Calculated properties

formula & space group & system & method & remark & ΔE$_{sub}$ [eV] \\
\hline
Ta$_{5}$HfC$_{6}$ & P-3m1, #164 & W substitutional on Hf ($\mathrm{W_{Hf}}$), sublattice concentration 1/4 & r2SCAN meta-GGA & doubtful & 2.8 \\